We ran DFT-r2SCAN on Cl on the Mo site at the tetragonal MoSi₂(110)/O-terminated α-quartz SiO₂(0001) coincidence interface (area per solute 1.59 nm², supercell with 9:7 surface cells, rotation angle 19°, in-plane strains in SiO₂ of 4.4% and 4%) (remark: this method missed its lab check; an idealized interface, with no sites tried inside the SiO2; the partner has distorted; a lower, rearranged form isn't counted; the conductor would break within itself first; the fracture surfaces are metastable; the bare oxygen-rich face may have a lower form) and found that its Rice-Wang change in cleavage work per impurity atom (negative when embrittling), impurity left on the MoSi₂ side of the cleaved interface is -1.18 eV and its solute-induced change in the work of separation per unit area, with the solute left on the MoSi₂ fracture surface is -0.12 J m-2.
When the etch step (*Si)2(*SiH)SiF + HF(g) + H2O(g) → (*Si)(*SiH)SiF2 + *SiH + H2O(g) (HF breaking the Si-Si back bond, with H2O as the proton's relay; doped with As; As in place of a subsurface Si, two bonds from the site) on Si(100)-(2×1), with one H on each dimer atom (1.18 nm² cell) is calculated with rev-vdW-DF2//r²SCAN+rVV10 (remark: r2SCAN+rVV10 missed its lab check on barriers; a lower path may exist; a state is metallic, and so sensitive to the k-mesh; for very heavy doping, and the dopant's effect is uncertain by about 0.1 eV), the Ea (from the adsorbed state) is 1.25 eV, the relative TS energy (separated reactants = 0) is 0.37 eV and the energy barrier for the back reaction from the adsorbed product complex is 1.39 eV.
When the N_O defect in a-Ga-Zn-O (Ga/Zn = 1/1) (site-averaged) is calculated with DD-PBE0 (remark: a learned potential made the glass; not checked against measurements, and a related check on crystals missed), the energy of reaction of ½N₂ with the oxygen vacancy of charge 0 to give a filled site of charge -1 (Fermi level at the bottom of the conduction band, negative if energetically favourable) is -1.01 eV and the energy of reaction of ½N₂ with the oxygen vacancy of charge +2 to give a filled site of charge -1 (Fermi level at the bottom of the conduction band, negative if energetically favourable) is -3.30 eV.
When the band of the Hf-O stretch of OH bonded to Hf (the higher in wavenumber of 2 such; one mode per cell) at the reacting site after the step O-H* + O-Hf(OH)3* → (O)2Hf(OH)2* + H2O (earlier: HfCl4 binds at O-H and loses Cl as HCl, then H2O replaces the grafted group's Cl with OH, releasing HCl (three times)) on amorphous SiO₂ slab bearing 4.1 OH per square nanometer of surface (1.5 nm² supercell) is calculated with rev-vdW-DF2 (remark: one small patch, and a learned potential made the glass; the product may have lower forms), the mean length of the bonds involved in the stretch is 1.914 Å.